formula	space group	functional	least direct gap in r2SCAN, from whose bands the model starts [eV]
Mg5InAl9Te20	I-4	r²SCAN	2.52